{"compound": "a-Al2O3 on a-SiO2", "system": "O atom (bonded to 2 Si at 1.61 to 1.62 Å with an angle of 122°; 3.4 Å from the defect's centre; 1.7 Å into the amorphous SiO2 from the interface) at interstitial H (charge -1; 3.8 Å into the amorphous SiO2 from the interface) in a stack", "method": "r2SCAN ΔSCF on HSE06 geometries", "remark": "atoms' shifts narrowly missed their lab check; one small model of the interface; atoms move off their sites; not converged with the cell's size", "O 1s core-level shift relative to the same atom in the defect-free structure [eV]": -0.64}
{"compound": "glassy ZrSiO4", "system": "reaction Si-O + NH3 → Si-NH2 + H-O of one molecule with one Si-O bond, one representative site: d(Si–O) = 1.68 Å, attacked Si neighbors 4 O, leaving O neighbors 2 Si + 1 Zr, ∠Si–O–X = 87°, 123° from this bond", "method": "rev-vdW-DF2 on r2SCAN+rVV10 geometries", "remark": "the same calculation in r2SCAN+rVV10 missed its lab check on reaction energies; a learned potential made the glass; other bonds change too; the search is unsure in glasses with a metal", "E(product) − E(empty glass) − E(free molecule) [eV]": 0.94}